First-principles data

DD-PBE0 on HSE06 geometries run on diamond cubic Si (Fd-3m), Te on Si's site next to a vacancy of Si, charge +1, spin 1/2, about Cs symmetry, nucleus: Si with 3 Si at 2.35 to 2.48 Å, 3.7 Å from the atom with the most spin, mean of 2 alike (remark: the isotropic part lacks core polarization) finished: A_iso(²⁹Si) = -28.5 MHz, axial component b of the ²⁹Si hyperfine tensor (A∥ = a + 2b) = -2.16 MHz
hybrid DFT (HSE06) run on α-quartz SiO2 (P3221), interstitial Cu, charge +2, spin 1/2, about C1 symmetry, nucleus: Si with 4 O at 1.57 to 1.69 Å, 2.76 Å from the atom with the most spin, the lower in isotropic coupling's size of 2 such (remark: the isotropic part lacks core polarization) finished: A_iso(²⁹Si) = 3.51 MHz, axial component b of the ²⁹Si hyperfine tensor (A∥ = a + 2b) = -0.51 MHz
r2SCAN on HSE06 geometries run on Si2N2O (disilicon dinitride oxide) (Cmc21), V_O-V_O associate, charge -1, spin 1/2, about Cs symmetry, nucleus: Si with 1 O at 1.64 Å and 3 N at 1.72 to 1.74 Å, 3.07 Å from the atom with the most spin, mean of 2 alike (remark: the isotropic part lacks core polarization) finished: A_iso(²⁹Si) = -14.9 MHz, axial component b of the ²⁹Si hyperfine tensor (A∥ = a + 2b) = -0.67 MHz
hybrid DFT (HSE06) run on β-trisilicon tetranitride, As_N, charge +1, spin 1/2, on the N site with 3 Si at a mean 1.73 Å, about C3h symmetry, nucleus: Si with 3 N at 1.70 to 1.71 Å and 1 As at 2.18 Å, 2.18 Å from the atom with the most spin, mean of 3 alike (remark: this charge is never the stable one; the isotropic part lacks core polarization) finished: A_iso(²⁹Si) = 20.5 MHz, axial component b of the ²⁹Si hyperfine tensor (A∥ = a + 2b) = 1.12 MHz
hybrid DFT (HSE06) run on 4H-carborundum, Mg_Si-V_Si associate, 4H polytype, charge +1, spin 3/2, on the quasi-cubic site of Si and the quasi-cubic site of Si, about C1 symmetry, nucleus: Si with 4 C at 1.84 to 1.89 Å, 1.84 Å from the atom with the most spin (remark: a state with opposed spins is lower; the ground state is unsure; the isotropic part lacks core polarization) finished: A_iso(²⁹Si) = 12.0 MHz, axial component b of the ²⁹Si hyperfine tensor (A∥ = a + 2b) = 0.27 MHz
PBEsol on HSE06 geometries run on zinc-blende SiGe (F-43m), B on Si's site next to a vacancy of Si, an ordered alloy, charge 0, spin 1/2, about Cs symmetry, nucleus: Si with 4 Ge at 2.41 Å, 6.1 Å from the atom with the most spin (remark: the isotropic part lacks core polarization) finished: A_iso(²⁹Si) = -11.1 MHz, axial component b of the ²⁹Si hyperfine tensor (A∥ = a + 2b) = -1.44 MHz